Si4O5N2 on Si(001), Si atom (bonded to 2 O at 1.64 to 1.69 Å and 2 N at 1.69 to 1.77 Å; bonded to the added N; 1.7 Å into the amorphous Si4O5N2 from the interface) at an O vacancy with added NH (charge 0; 0.2 Å into the amorphous Si4O5N2 from the interface) in a stack / HSE06 ΔSCF (remark: atoms' shifts narrowly missed their lab check; one small model of the interface; the frozen core made Si's shifts 12% too large in test molecules; includes this model's interface dipole) / core-level Si 2p binding-energy shift (relative to the mean line inside the Si without the defect) 3.51 eV
Si(100)-2×1 slab with the dangling bond of every dimer atom saturated by one H, reaction Si-H* + SiH2(NHtBu)2 → Si-SiH2(NHtBu)* + tBuNH2 (ligand exchange on a hydrogen-ended surface), slab area 1.18 nm² per cell / RPBE//r2SCAN+rVV10 (remark: not checked against measurements) / adsorption energy before reaction (negative if bound) 0.39 eV / reaction energy (from the separated reactants to the separated products) 0.46 eV / reaction energy (from the separated reactants to the separated products, at the best site found) 0.27 eV / reaction energy (from the separated reactants to the adsorbed products, before desorption) 0.61 eV / desorption energy of the gaseous product -0.15 eV
(0001) surface of hexagonal La2O3, initially bare, after adsorbing 5.8 HCl per square nanometre, removal of one surface atom as LaCl3(g), 1.20 nm^2 surface supercell / RPBE//r2SCAN+rVV10 (remark: not checked against measurements; a rebuilt layer, which a real surface needn't reach; an upper bound) / removal energy (at the easiest site found, with any ligands taken from the surface) 3.10 eV
HfO2 (Pca21), F on O's site next to Ti on Hf's site, charge -1, spin 1, on the O site with 3 Hf at a mean 2.10 Å, about C1 symmetry, nucleus: Ti with 6 O at 2.16 to 2.39 Å and 1 F at 2.20 Å, part of the defect and with the most spin / PBEsol on HSE06 geometries (remark: the electron may be partly the host's own) / net spin on the atom (in its Voronoi cell) 1.484 electrons